DFT results

At the B3LYP-D4/C-PCM level, the third transition state in the aqueous cleavage of the In-O bond of In(OH)2(H2O)-OIn(OH)2(H2O) (a cluster model of In2O3) by acetic acid (3 further explicit waters, etchant at 1 mol/L, a path on which the metal first binds the new group; at this point: In-O breaks) shows an In–O_LG distance (LG: leaving group) of 2.911 Å and a magnitude of the imaginary vibrational frequency of 94 cm-1.